Nb in place of one Mo atom 1.1 Å below the Si-terminated tetragonal MoSi2(112) surface / rev-vdW-DF2 / height h of Nb above the top atoms of the bare surface: -1.03 Å / Nb displacement from the ideal lattice site: 0.12 Å / shortest Nb–Si distance: 2.55 Å / Bader charge on Nb: 0.74 e / maximum displacement of the host atoms: 0.10 Å